First-principles data

When a C atom (in a molecule with no bond to the surface; bonded to 2 H, N and C; one of 2 alike) of intact adsorbed SiH3(NEt2) on silanol-terminated SiO₂ (α-cristobalite, (101) face) with 4.9 single ≡Si–OH sites per nm² (coverage 0.61 per nm²) is calculated with PBEsol ΔSCF on r2SCAN+rVV10 geometries (remark: its lab check passed, but had no case like this), the C 1s core-level binding energy (CLBE, from the surface's pre-adsorption vacuum level, aligned to one measured peak) is 291.13 eV.